DFT results

Q: What does rev-vdW-DF2 give for the formation of NH2NH* and H* from N2H4* on the Rh(111) slab with Cp preadsorbed at a surface density of 1.3 nm⁻² (A = 1.57 nm²)?
A: The d(N–H) at the transition state for the bond being cleaved is 1.55 angstrom, the magnitude of the TS imaginary frequency with the slab atoms held fixed is 841 cm^-1, the net charge on the adsorbate at the saddle point (Bader partitioning) is -0.03 e and the change in forward activation energy on including zero-point energy is -0.22 eV.

Task: estimate the rev-vdW-DF2 result for the reaction Ru(PhEt)(chd)* → Ru(PhEt)* + chd* on Ru(10-11) (PhEt: ethylbenzene, chd: 1,3-cyclohexadiene) (remark: this method missed its lab check; an adsorbed state has a lower form, perhaps behind a barrier; only an estimate, as no saddle converged).
Answer: activation barrier relative to the adsorbed reactant 2.54 eV

Q: What does hybrid DFT (HSE06) give for Ti on Si's site next to interstitial C in 4H-SiC in P63mc (4H polytype, charge +1, spin 1/2, on the quasi-cubic site of Si, about Cs symmetry) (remark: this charge is never the stable one)?
A: The total net spin on carbon atoms is 0.59 electrons, the total net spin on silicon atoms is 0.12 electrons and the total net spin on titanium atoms is 0.29 electrons.

Task: estimate the RPBE//r²SCAN+rVV10 result for the reaction N-H* + TiF4 → N-TiF3* + HF (first ligand exchange) on TiN(111) with a full monolayer of NH in the next-layer N positions (surface supercell of 0.93 nm²) (remark: r2SCAN+rVV10 missed its lab check on barriers; a higher saddle may lie on the way; the saddle covers only a later part of the step).
Answer: activation barrier from the start of the path 0.49 eV, ΔE‡ measured from the infinitely separated reactants 0.58 eV and maximum uphill energy along the full pathway through desorption, from any state to any later one 0.58 eV

Q: What does DFT-PBEsol give for a 6-atom Bi cluster on W(110), with half a layer of O in threefold hollows (2×1) (unreacted with the surface) (remark: the same calculation in r2SCAN+rVV10 missed its lab check; the flat form isn't level)?
A: The flat-lying to heaped or upright conversion energy is 0.20 eV.

Q: What does DFT (r2SCAN) give for wurtzite-type ZnO with sodium substituted on 16.7% and indium on 16.7% of the cation sites (no applied stress, one SQS realization with cell contents Zn32Na8In8O48) (remark: not checked against measurements; the gap is narrow, which makes responses unsure)?
A: The static dielectric tensor component ε_11 = ε_22 at constant strain (3 ∥ c) is 9.89 and the static relative permittivity ε_r along c at constant strain is 10.92.

Q: What does RPBE + harmonic transition-state theory on rescaled rev-vdW-DF2 geometries and vibrations give for H diffusion into the Mo(110) surface (adsorbed hydrogen at 10.7 atoms/nm² (6 per cell), the least strongly bound atom entering from its preferred surface site to the preferred site 0–2.15 Å deep, co-adsorbates left on the surface, classical over-barrier hopping without tunneling) (remark: not checked against measurements; rough, as the saddle is mainly a motion of other atoms; the saddle leads to a state with another adatom moved)?
A: The lg(k/s⁻¹) at 200 °C is 1.1, the lg(k/s⁻¹) at 300 °C is 3.2 and the lg(k/s⁻¹) at 400 °C is 4.7.

Q: What does hybrid DFT (HSE06) give for Cd_{Sn} in rutile tin dioxide (charge 0, spin 1, about D2h symmetry, nucleus: Sn with 6 O at 2.06 to 2.07 Å, 4.21 Å from the atom with the most spin, mean of 8 alike) (remark: the isotropic part lacks core polarization)?
A: The principal ¹¹⁹Sn hyperfine coupling constant of smallest magnitude is 10.7 MHz, the A(¹¹⁹Sn) principal value (middle in magnitude) is 11.2 MHz and the principal ¹¹⁹Sn hyperfine coupling constant of largest magnitude is 11.5 MHz.

Q: What does PBEsol on HSE06 geometries give for the (Ge_{Si}–Na_{i}) defect complex in alpha-quartz silica in P3_221 (charge 0, spin 1/2, about C1 symmetry, nucleus: Si with 4 O at 1.60 to 1.63 Å, 3.06 Å from the atom with the most spin) (remark: this charge is never the stable one)?
A: The spin density integrated over the atom's Voronoi cell is 0.004 electrons.

Q: What does DD-PBE0 on HSE06 geometries give for Tc_{Ti} in antiferrodistortive strontium titanate (charge 0, spin 3/2, about C1 symmetry, nucleus: O with 1 Ti at 1.96 Å, 1 Tc at 1.97 Å and 3 Sr at 2.73 to 2.78 Å, 1.97 Å from the atom with the most spin, mean of 2 alike) (remark: some of the distortion may be the host's own)?
A: The isotropic ¹⁷O HFCC is -0.09 MHz, the anisotropic part b of the ¹⁷O hyperfine interaction (A∥ = a_iso + 2b) is 2.73 MHz, the ¹⁷O quadrupole coupling constant is -2.82 MHz and the spin density integrated over the atom's Voronoi cell is 0.107 electrons.

Task: estimate the DFT (r2SCAN) result for a Zn atom (bonded to 4 O; 2.55 Å from the defect) at interstitial H (charge -1; as a hydroxyl; nearest metals Zn at 2.5 Å, In at 2.5 Å, Zn at 2.5 Å, Zn at 2.6 Å and In at 2.7 Å) in a-In–Ga–Zn–O with cation ratio In:Ga:Zn = 2:1:3 (remark: such values missed their lab check; a learned potential made the glass; it may ionize in a larger cell; metals trap two of the electrons, and in HSE06 such forms are almost never as stable as charge +1).
Answer: C_Q (e²qQ/h) of ⁶⁷Zn 16.1 MHz and electric field gradient asymmetry parameter 0.35

Q: What does LAK on r²SCAN geometries give for GaSb (F-43m) with Te replacing 1.56% of the Sb atoms (2.7×10²⁰ cm⁻³) (ordered neutral dopants, r2SCAN+rVV10 lattice parameters of the pristine host, spin-orbit coupling neglected) (remark: the same calculation in HSE06 missed its lab check)?
A: The calculated doping-induced change in the separation of the host-like conduction and valence band edges is -0.046 eV.

Q: What does DFT (r2SCAN) give for Ni on Al's site at the threading edge (a-type) dislocation in AlN in P63mc (Burgers vector 1/3⟨11-20⟩, line along [0001], glide plane (1-100), core structure: 4 ring, one defect per 10.0 Å of line)?
A: The nearest-neighbour distance of Ni in the bulk, charge state -1 is 2.00 angstrom, the q_Löwdin(Ni), bulk, defect charge -1 is 1.26 e and the Hirshfeld μ(Ni), bulk site, charge state -1 is 1.59 Bohr magnetons.

Q: What does DFT (r2SCAN) give for substitutionally Sb-doped Zn2SnO4 (P4122) (12.5% of Zn sites, 3.1×10²¹ cm⁻³) (ordered array of neutral impurities, 4 nearest-neighbor O, pure host's r2SCAN lattice, local symmetry 2, spin-orbit coupling neglected) (remark: not checked against measurements; its carriers are neither clearly free nor bound)?
A: The calculated in-gap impurity band centroid above the valence band edge is 1.09 eV, the calculated in-gap impurity band minimum (energy above the VBM) is 0.16 eV, the calculated in-gap impurity band maximum above the valence band edge is 1.53 eV, the occupied fraction of the impurity-derived gap states is 100 %, the in-gap IB weight on Sb is 29 % and the percentage of the dopant-induced band in the gap residing on the atoms next to antimony is 49 %.

Q: What does PBEsol + Landauer transport give for the fcc Cu Σ11 (332)[1-10] symmetric tilt GB with W at the boundary (substitutional at Cu site, 0.83 solute atoms/nm²) (remark: the same calculation in r2SCAN missed its lab check on pure metals' clean boundaries; may not be converged)?
A: The additional specific resistance due to the solute is 0.22 fΩ m², the specific resistance is 0.402 fΩ m², the average reflection probability R is 31.1 % and the Landauer–Büttiker conductance per unit area is 0.7728 ×10¹⁵ S/m².

Q: What does r²SCAN+rVV10 give for tetragonal (P42/nmc) ZrO2 with Ca on 6.25% of the cation sites and Nb on 12.5% of the cation sites (stress-free, one quasi-random Zr26Nb4Ca2O64 cell) (remark: the cell is held, and may deform if free)?
A: The mean Born dynamical charge of Nb is 6.31 e, the mean Born dynamical charge of Zr is 5.47 e, the mean Born dynamical charge of Ca is 2.55 e and the mean Born dynamical charge of O is -2.70 e.